Computed values

Calculations on a 2D form of Th2S2SeH2 in #166 (3 layers) with r2SCAN+rVV10 yield an E_vac − E_VBM of 7.44 eV.
With DFT (PBEsol), we obtain for a bismuth-for-tellurium substitution (Bi_Te) in stannite Cu2HgSiTe4 (1 in 16) a calculated energy of the lowest unoccupied state relative to the highest occupied state of 0.000 eV.
Calculations on SnGe2Si2C in Cm with MS2 (remark: doubtful: it includes the strain energy of another functional's geometry) yield a ΔEf of 0.37 eV per atom.
Calculations on the (10-10) surface of Ti2Al in P-62m (4.3 Å film) with SG4 (remark: doubtful: it includes the strain energy of another functional's geometry) yield a surface energy σ of 1.92 J/m2.